NiSc7Br12 [R-3] was studied in r2SCAN, where its formation enthalpy equals -1.70 eV/atom. Ti2CN [R-3m] was studied in optB86b-vdW, where its formation enthalpy equals -1.48 eV/atom. NbTi₅C₃ [C2/m] was studied in r2SCAN, where its formation enthalpy equals -0.70 eV/atom. Ni₂Co₂MgY [Imm2] was studied in r2SCAN, where its formation enthalpy equals -0.19 eV/atom. Within r2SCAN, Hf₅Si₃ [P6₃/mcm] is found to have a formation enthalpy of -0.79 eV/atom. As measured, Hf5Si3 (P63/mcm) has a formation enthalpy of -133.5 kcal/mol (298 K). Within r2SCAN+D4, AlGeSe3 [R-3] is found to have a formation enthalpy of -0.63 eV/atom. Within HSE06, BiCa₂H₂ [I4/mmm] is found to have a formation enthalpy of -0.76 eV/atom. Within r2SCAN+rVV10, orthorhombic MgSiN2 [Pna21] is found to have a formation enthalpy of -1.43 eV/atom. Within HSE06, RhLiGeO₄ [Imma] is found to have a formation enthalpy of -1.64 eV/atom. Zn₃Te₂Se [Imm2] was studied in r2SCAN+rVV10, where its formation enthalpy equals -0.62 eV/atom. Within HSE06, WCaSr₂O₆ [P2₁/c] is found to have a formation enthalpy of -2.84 eV/atom. Bi₄Ba₃O₁₂ [Im3̄m] was studied in r2SCAN, where its formation enthalpy equals -1.74 eV/atom.